| formula | system | functional | remark | result |
|---|---|---|---|---|
| amorphous SiO2 surface with an OH density of 4.1 nm⁻² | reaction O-H* + Ir(MeCp)(chd) → O-Ir(chd)* + MeCpH (Ir(MeCp)(chd) = (1,3-cyclohexadiene)(methylcyclopentadienyl)iridium) at a full inhibitor layer of (dimethylamino)trimethylsilane (bound by SiMe3(NMe2) + H* → SiC3H9* + C2H7N; 2.8 per nm²), 1.45 nm² surface unit cell | r2SCAN+rVV10 | not checked against measurements; from a constrained structure, not a true saddle; one patch of a glass that a learned potential made; the slab has a lower form | transition-state energy relative to the separated reactants 3.30 eV; transition-state energy relative to the adsorbed state 3.92 eV; ΔETS = ETS(with inhibitor) − ETS(without inhibitor), best site on each surface 2.57 eV |
| Mo(110) (clean surface) | reaction [C4H9S]* + Ta(NtBu)(NMe2)3 → NMe2* + [C4H9S]Ta(NtBu)(NMe2)2 (Ta(NtBu)(NMe2)3 = (tert-butylimido)tris(dimethylamido)tantalum) at a full inhibitor layer of butanethiol (bound by BuSH → C4H9S* + ½ H2; 5.9 per nm²), less one molecule per cell,, 1.54 nm² surface unit cell | r2SCAN+rVV10 | not checked against measurements; a structure isn't fully relaxed; a surface atom is drawn up, over an unknown barrier; from a constrained structure, not a true saddle | transition-state energy relative to the separated reactants 5.95 eV |
| (2×1)-O/W(110) with 1/2 ML of O at 3-fold sites | reaction Ru(tmm)(CO)3 → Ru(tmm)(CO)2* + CO* (Ru(tmm)(CO)3 = tricarbonyl(trimethylenemethane)ruthenium), 1.13 nm² surface unit cell | rev-vdW-DF2//r2SCAN+rVV10 | r2SCAN+rVV10 missed its lab check on barriers; a lower path may exist; the saddle may be that of another motion | transition-state energy relative to the separated reactants -0.57 eV |
| amorphous HfO2 with 6.7 OH per nm² | reaction Hf(NMe2)4 → HfC8H24N4(H)* (in which the surface's O-H bond parts, with what it took from the surface in brackets; Hf(NMe2)4 = tetrakis(dimethylamido)hafnium) at a full inhibitor layer of dichlorodimethylsilane (bound by SiMe2Cl2 + H* → SiC2H6Cl* + HCl; 3.3 per nm²), 1.19 nm² cell | rev-vdW-DF2//r2SCAN+rVV10 | not checked against measurements; one patch of a glass that a learned potential made | transition-state energy relative to the separated reactants 0.28 eV; transition-state energy relative to the adsorbed state 0.85 eV; ΔE, separated reactants → adsorbed products -0.26 eV |
| Cu(111) (clean surface) | reaction [C6H6N]* + Hf(MeCp)2Me2 → Me* + [C6H6N]Hf(MeCp)2Me (Hf(MeCp)2Me2 = dimethylbis(methylcyclopentadienyl)hafnium) at a full inhibitor layer of aniline (bound by aniline → C6H6N* + ½ H2; 5.4 per nm²), 1.48 nm² surface unit cell | rev-vdW-DF2//r2SCAN+rVV10 | not checked against measurements; a surface atom is drawn up, over an unknown barrier; an inhibitor lifts off the surface, over an unknown barrier; an unconfirmed saddle | transition-state energy relative to the separated reactants 1.18 eV; transition-state energy relative to the adsorbed state 1.64 eV |
| native Mo oxide modelled as amorphous MoO3 at an OH density of 4.1 nm⁻², after the reaction O-H* + MoO2Br2 → O-MoO2Br* + HBr | reaction MoO2Br* + H2 → MoHOBr(OH)*, 1.46 nm² surface unit cell | r2SCAN+rVV10 | not checked against measurements; from a constrained structure, not a true saddle; one patch of a glass that a learned potential made; the precursor's own reaction is doubtful; the reference surface relaxed to a lower form | transition-state energy relative to the separated reactants 1.74 eV |
| bare TiN(100) | reaction CCTBA → Co2(CO)5(C6H10)* + CO* (CCTBA = dicobalt hexacarbonyl tert-butylacetylene) at a full inhibitor layer of butanethiol (bound by BuSH → C4H9S* + ½ H2; 5.6 per nm²), 1.78 nm² cell | r2SCAN+rVV10 | not checked against measurements; from a constrained structure, not a true saddle; the reference layer relaxed to a lower form | transition-state energy relative to the separated reactants 6.00 eV; ΔETS = ETS(with inhibitor) − ETS(without inhibitor), best site on each surface 7.98 eV |
| wz-CoO(0001) with 5.7 bridging OH nm⁻², as a model of the native oxide on cobalt | reaction [C4H9O3P]H* + MoCl5 → [C4H9O3P]MoCl4* + HCl at a full inhibitor layer of butylphosphonic acid (bound by BuPO3H2 → PC4H10O3* + H*; 2.8 per nm²), 1.40 nm² surface unit cell | HSE06-D3(BJ)//r2SCAN+rVV10 | not checked against measurements; an unconfirmed saddle; its electronic state is in doubt | transition-state energy relative to the separated reactants -0.76 eV; transition-state energy relative to the adsorbed state 0.64 eV |
| 4H-SiC(0001) surface with one OH group bonded to each topmost Si | reaction O-H* + Mo(PhEt)2 → O-Mo(PhEt)(PhEt·H)* (Mo(PhEt)2 = bis(ethylbenzene)molybdenum), 0.98 nm² surface unit cell | HSE06-D3(BJ)//r2SCAN+rVV10 | r2SCAN+rVV10 missed its lab check on barriers; a lower path may exist; crowded by its periodic images; on the hexagonally stacked one of this polytype's two terraces | transition-state energy relative to the separated reactants 1.64 eV |
| amorphous WO3 with 4.1 OH/nm² (model of the native oxide on W) | reaction O-H* + MoCl5 → O-MoCl4* + HCl at a full inhibitor layer of acetic acid (bound by AcOH + OH* → C2H3O2* + H2O; 3.4 per nm²), less one molecule per cell,, 1.46 nm² surface unit cell | r2SCAN+rVV10 | not checked against measurements; an unconfirmed saddle; may be too low, as electrons probably enter the slab's coarsely sampled conduction band; one patch of a glass that a learned potential made | transition-state energy relative to the separated reactants 0.31 eV; transition-state energy relative to the adsorbed state 1.40 eV; ΔETS = ETS(with inhibitor) − ETS(without inhibitor), best site on each surface 0.51 eV |
| (0001) facet of wurtzite-type ZnO bearing 5.6 bridging hydroxyl (OH) groups per square nanometer | reaction [C4H9S]* + Hf(NMe2)4 → NMe2* + [C4H9S]Hf(NMe2)3 (Hf(NMe2)4 = tetrakis(dimethylamido)hafnium) at a full inhibitor layer of butanethiol (bound by BuSH + OH* → C4H9S* + H2O; 5.5 per nm²), 1.44 nm² surface unit cell | HSE06-D3(BJ)//r2SCAN+rVV10 | not checked against measurements; from a constrained structure, not a true saddle; the polar slab has an unscreened field | transition-state energy relative to the separated reactants 6.30 eV; transition-state energy relative to the adsorbed state 6.86 eV |
| β-Si3N4(0001) surface terminated with 6.0 OH nm⁻² and 6.0 NH nm⁻² | reaction O-H* + MoCl5 → O-MoCl4* + HCl at a full inhibitor layer of bis(dimethylamino)dimethylsilane (bound by SiMe2(NMe2)2 + H* → SiC4H12N* + C2H7N; 2.0 per nm²), 1.50 nm² surface unit cell | r2SCAN+rVV10 | not checked against measurements; the slab has a lower form | transition-state energy relative to the separated reactants 1.66 eV; transition-state energy relative to the adsorbed state 2.32 eV; ΔETS = ETS(with inhibitor) − ETS(without inhibitor), best site on each surface 1.62 eV; ΔEr for non-interacting reactants going to non-interacting products 1.20 eV |
| amorphous Al2O3 with 7.2 F per nm² | reaction Ru(tmm)(CO)3 → Ru(tmm)(CO)2* + CO (Ru(tmm)(CO)3 = tricarbonyl(trimethylenemethane)ruthenium) at a full inhibitor layer of aniline (bound by aniline → aniline*; 0.9 per nm²), 1.11 nm² cell | optB88-vdW//r2SCAN+rVV10 | not checked against measurements; an unconfirmed saddle; one patch of a glass that a learned potential made; the slab has a lower form | transition-state energy relative to the separated reactants 0.92 eV; transition-state energy relative to the adsorbed state 1.80 eV; ΔETS = ETS(with inhibitor) − ETS(without inhibitor), best site on each surface 0.55 eV |
| Ru(0001) (clean surface) | reaction Hf(NMe2)4 → C8H23HfN4* + H* (by C-H scission; Hf(NMe2)4 = tetrakis(dimethylamido)hafnium) at a full inhibitor layer of CF3C2H4SH (bound by CF3C2H4SH → C3H4SF3* + ½ H2; 5.7 per nm²), 1.57 nm² surface unit cell | optB88-vdW//r2SCAN+rVV10 | not checked against measurements; a surface atom is drawn up, over an unknown barrier; from a constrained structure, not a true saddle | transition-state energy relative to the separated reactants 4.79 eV; transition-state energy relative to the adsorbed state 5.51 eV; ΔETS = ETS(with inhibitor) − ETS(without inhibitor), best site on each surface 7.51 eV |
| bare Co(0001) | reaction HfCp2Cl2 → C10H9Cl2Hf* + H* (by C-H scission; HfCp2Cl2 = dichlorobis(cyclopentadienyl)hafnium), 0.84 nm² cell | optB88-vdW//r2SCAN+rVV10 | r2SCAN+rVV10 missed its lab check on barriers | transition-state energy relative to the separated reactants -0.73 eV |
| AlN(0001), with NH2 on three in four of the top Al atoms and NH3 on the rest, carrying the product of Mo(PhEt)2 → Mo(PhEt)* + PhEt | reaction Mo(PhEt)* + H2 → MoH(PhEt·H)*, 1.00 nm² cell | optB88-vdW//r2SCAN+rVV10 | not checked against measurements; a higher saddle may lie on the way; a lower path may exist; its electronic state is in doubt; the polar slab has an unscreened field; the precursor's own reaction is doubtful; the reference surface relaxed to a lower form | transition-state energy relative to the separated reactants 0.68 eV |
| clean distorted cubic-phase TaN(100) | reaction [C2H3O2]* + HfCl4 → Cl* + [C2H3O2]HfCl3* at a full inhibitor layer of acetic acid (bound by AcOH → C2H3O2* + ½ H2; 5.2 per nm²), 1.54 nm² surface unit cell | rev-vdW-DF2//r2SCAN+rVV10 | not checked against measurements; the ideal slab's distortion is peculiar to this cell | transition-state energy relative to the separated reactants 0.68 eV |